First-principles data

Ta2Pt9Al [P4/mmm], neutral vacancy on the tantalum sublattice (VTa), 24-atom cell / PBEsol / density of electronic states g(E) within roughly 0.4 eV on either side of the Fermi level: 0.452 states/eV per atom
Ba2Mg4Sn3Sb [P-4m2], neutral vacancy on the antimony sublattice (VSb), 40-atom cell / HSE06 / density of electronic states g(E) within roughly 0.4 eV on either side of the Fermi level: 0.186 states/eV per atom
Mg2ZnHgF4 [P2/m] / HSE06 / density of electronic states g(E) within roughly 0.4 eV on either side of the Fermi level: 0.095 states/eV per atom
Ca3Au4Zn7 [P-1], neutral vacancy on the zinc sublattice (VZn) (next to 4 Au, 4 Ca and 3 Zn), 28-atom cell / PBEsol / density of electronic states g(E) within roughly 0.4 eV on either side of the Fermi level: 0.409 states/eV per atom